Formula  System  Functional  Remark  Result
a-Si3N4 surface bearing 4.3 NH2 groups and 4.3 NH groups per nm²  reaction [CH2O3S]H* + RuO4 → [CH2O3S]ORuO2(OH)* at a full inhibitor layer of methanesulfonic acid (bound by MeSO3H + NH2* → CH3SO3* + NH3; 3.4 per nm²), less one molecule per cell,, simulation cell cross-section 1.16 nm²  r2SCAN+rVV10  an unconfirmed saddle; one patch of a glass that a learned potential made; the slab has a lower form  reacting H-O distance at the transition state 1.10 Å; reacting C-O distance at the transition state 2.13 Å; reacting C-H distance at the transition state 1.52 Å
non-crystalline SiO2 with 4.1 surface OH groups per square nanometer  reaction O-H* + HfCp(OMe)3 → O-Hf(C5H5)(OMe)2* + MeOH (HfCp(OMe)3 = (cyclopentadienyl)trimethoxohafnium) at a full inhibitor layer of acetic acid (bound by AcOH + OH* → C2H3O2* + H2O; 3.4 per nm²), simulation cell cross-section 1.45 nm²  r2SCAN+rVV10  one patch of a glass that a learned potential made; the slab has a lower form  reacting H-O distance at the transition state (shorter of two) 1.09 Å; reacting H-O distance at the transition state (longer of two) 1.35 Å; reacting Hf-O distance at the transition state (shorter of two) 2.19 Å; reacting Hf-O distance at the transition state (longer of two) 2.86 Å